Simulation summary

compound	space group	functional	remark	bulk modulus [GPa]
SrTiF6	Fm-3m	PBEsol	-	54
MoGeSi	Fdd2	PET-OMAD-S (machine-learned potential)	-	187
CaRuRhAs2	I-4m2	PET-MAD-S 1.6 (machine-learned potential)	-	70
AgBi<sub>3</sub>Se<sub>6</sub>	P-1, No. 2	MACE-MPA-0 (machine-learned potential)	-	33
MgCd<sub>3</sub>Te<sub>3</sub>Se	Pm, No. 6	PBEsol	-	42
LiSeAsS	Pm, No. 6	HSE06	-	31
TaVMoIr	F-43m	PET-OMat-S (machine-learned potential)	-	239
Ti<sub>2</sub>Ru<sub>3</sub>Ga	P4/mmm, No. 123	HSE06	-	240
Al5P2As3	I-4m2	PBEsol	-	78
Fe2CoSn	F-43m	PET-OMat-S (machine-learned potential)	-	143
CuGaSTe	I2<sub>1</sub>2<sub>1</sub>2<sub>1</sub>, No. 24	PBEsol	-	68
CaYAg<sub>2</sub>Ga<sub>4</sub>	Amm2, No. 38	PBEsol	-	78
In<sub>4</sub>AuAs<sub>5</sub>	Imm2, No. 44	MACE-MPA-0 (machine-learned potential)	-	54
CdCN<sub>2</sub>	R-3m, No. 166	PBEsol	-	98
NbTiMo2	Imm2	PBEsol	-	206
CsTlY<sub>2</sub>Se<sub>4</sub>	P-6m2, No. 187	PBEsol	-	41
Au<sub>4</sub>Ag	I4/mmm, No. 139	PBEsol	-	163
Rb2Pt3Te4	Fmmm	PET-MAD-S 1.6 (machine-learned potential)	-	17
Y<sub>3</sub>ScCu<sub>4</sub>Si<sub>4</sub>	C2/m, No. 12	PBEsol	-	105
CaNiSi<sub>2</sub>	R-3m, No. 166	HSE06	-	89
Mg<sub>2</sub>Ti<sub>2</sub>Au<sub>2</sub>AgZn	P-4m2, No. 115	PBEsol	-	116
Ga<sub>3</sub>AlAsSb<sub>3</sub>	P3m1, No. 156	HSE06	-	57
Sn<sub>2</sub>Ge<sub>2</sub>RuP<sub>4</sub>	P1, No. 1	HSE12s	-	103
ordered Zn<sub>0.5</sub>Hg<sub>0.5</sub>S	P3m1, No. 156	PBEsol	-	66
Zn5S2Te3	Imm2	Stillinger-Weber (force field)	-	82
Sr<sub>3</sub>Li	Pm-3m, No. 221	PBEsol	-	12
Hf<sub>2</sub>N<sub>2</sub>Se	P6<sub>3</sub>/mmc, No. 194	PET-OMat-S (machine-learned potential)	-	163
Ti<sub>2</sub>TaVC<sub>4</sub>	P2/m, No. 10	PBEsol	-	298
AgIn<sub>2</sub>BiI<sub>6</sub>	R3, No. 146	PET-MAD-S 1.6 (machine-learned potential)	-	17
AgCaAlTe<sub>3</sub>	P1, No. 1	SevenNet-l3i5 (machine-learned potential)	doubtful	37
Hf2Zr2CN3	Pmmm	PBEsol	-	271
Hf2ZrNb6Mo3	Cmmm	PBEsol	-	166